r2SCAN with spin–orbit coupling gives electrons in InAlSb2 [P-4m2] (remark: The undoped crystal's own electrons and holes change the coefficient by 10 μV/K or more up to 10¹⁸ per cm³ at 900 K, and the second set's often at heavier doping and lower temperature too. Those values hang on the gap, and on giving electrons and holes the same relaxation time. r2SCAN usually makes a gap too narrow. HSE06 gives these bands a gap of 1.02 eV) a Seebeck coefficient S at T = 300 K and doping concentration 1e+18 cm⁻³ of -346 μV/K, a Seebeck coefficient S at T = 300 K and doping concentration 1e+19 cm⁻³ of -171 μV/K, a Seebeck coefficient S at T = 300 K and doping concentration 1e+20 cm⁻³ of -73 μV/K and a Seebeck coefficient S at T = 300 K and doping concentration 1e+21 cm⁻³ of -37 μV/K.
HSE06 with spin–orbit coupling gives electron transport in ZnSnO3 [R-3c, rhombohedral] a Seebeck coefficient S at T = 300 K and doping concentration 1e+18 cm⁻³ of -306 μV/K, a Seebeck coefficient S at T = 300 K and doping concentration 1e+19 cm⁻³ of -130 μV/K and a Seebeck coefficient S at T = 300 K and doping concentration 1e+20 cm⁻³ of -34 μV/K.
HSE06 with spin–orbit coupling gives positive charge carriers (holes) in MgHg4Te5 [I-4m2, tetragonal] a Seebeck coefficient S at T = 300 K and doping concentration 1e+18 cm⁻³ of 428 μV/K, a Seebeck coefficient S at T = 300 K and doping concentration 1e+19 cm⁻³ of 245 μV/K, a Seebeck coefficient S at T = 300 K and doping concentration 1e+20 cm⁻³ of 91 μV/K and a Seebeck coefficient S at T = 300 K and doping concentration 1e+21 cm⁻³ of 25 μV/K.
HSE06 with spin–orbit coupling gives positive charge carriers (holes) in AgVTeO6 [P-31c, trigonal] a Seebeck coefficient S at T = 300 K and doping concentration 1e+18 cm⁻³ of 635 μV/K, a Seebeck coefficient S at T = 300 K and doping concentration 1e+19 cm⁻³ of 437 μV/K, a Seebeck coefficient S at T = 300 K and doping concentration 1e+20 cm⁻³ of 245 μV/K and a Seebeck coefficient S at T = 300 K and doping concentration 1e+21 cm⁻³ of 91 μV/K.
r2SCAN with spin–orbit coupling gives electron transport in BaTaO2N [P4/mmm, tetragonal] (remark: The undoped crystal's own electrons and holes change the coefficient by 10 μV/K or more up to 10¹⁹ per cm³ at 900 K, and the second set's often at heavier doping and lower temperature too. Those values hang on the gap, and on giving electrons and holes the same relaxation time. r2SCAN usually makes a gap too narrow. HSE06 gives these bands a gap of 1.43 eV) a Seebeck coefficient S at T = 300 K and doping concentration 1e+18 cm⁻³ of -393 μV/K, a Seebeck coefficient S at T = 300 K and doping concentration 1e+19 cm⁻³ of -213 μV/K, a Seebeck coefficient S at T = 300 K and doping concentration 1e+20 cm⁻³ of -102 μV/K and a Seebeck coefficient S at T = 300 K and doping concentration 1e+21 cm⁻³ of -41 μV/K.
r2SCAN with spin–orbit coupling predicts that positive charge carriers (holes) in Mg3Si4O10(OH)2 [P-1, triclinic] (remark: The holes are so heavy that they may hop rather than move in bands, which the calculation assumes) has a Seebeck coefficient S at T = 300 K and doping concentration 1e+18 cm⁻³ of 765 μV/K, a Seebeck coefficient S at T = 300 K and doping concentration 1e+19 cm⁻³ of 567 μV/K, a Seebeck coefficient S at T = 300 K and doping concentration 1e+20 cm⁻³ of 371 μV/K and a Seebeck coefficient S at T = 300 K and doping concentration 1e+21 cm⁻³ of 186 μV/K.
r2SCAN with spin–orbit coupling predicts that positive charge carriers (holes) in RhBr3 [C2/m, monoclinic] (remark: The undoped crystal's own electrons and holes change the coefficient by 10 μV/K or more up to 10¹⁸ per cm³ at 900 K, and the second set's often at heavier doping and lower temperature too. Those values hang on the gap, and on giving electrons and holes the same relaxation time. r2SCAN usually makes a gap too narrow. HSE06 gives these bands a gap of 2.49 eV) has a Seebeck coefficient S at T = 300 K and doping concentration 1e+18 cm⁻³ of 663 μV/K, a Seebeck coefficient S at T = 300 K and doping concentration 1e+19 cm⁻³ of 466 μV/K, a Seebeck coefficient S at T = 300 K and doping concentration 1e+20 cm⁻³ of 279 μV/K and a Seebeck coefficient S at T = 300 K and doping concentration 1e+21 cm⁻³ of 124 μV/K.
r2SCAN with spin–orbit coupling gives electrons in DyCuPb [P63mc] (remark: The undoped crystal's own electrons and holes change the coefficient by 10 μV/K or more up to 10²¹ per cm³ at 300 K, up to 10²¹ at 600 K and up to 10²¹ at 900 K, and the second set's often at heavier doping and lower temperature too. Those values hang on the overlap, and on giving electrons and holes the same relaxation time. r2SCAN can close a real gap. In the DFT code and without spin-orbit coupling, HSE06 gives these bands no gap) a Seebeck coefficient S at T = 300 K and doping concentration 1e+18 cm⁻³ of -15 μV/K, a Seebeck coefficient S at T = 300 K and doping concentration 1e+19 cm⁻³ of -15 μV/K, a Seebeck coefficient S at T = 300 K and doping concentration 1e+20 cm⁻³ of -15 μV/K and a Seebeck coefficient S at T = 300 K and doping concentration 1e+21 cm⁻³ of -15 μV/K.